First-principles data

Formula  Symmetry  Case  Theory  Remark  γ_surf [J/m^2]
trigonal GeSiC(11-20) surface  P3m1, No. 156  thickness t = 8.3 Å  DFT-PBE  doubtful: it includes the strain energy of another functional's geometry  0.9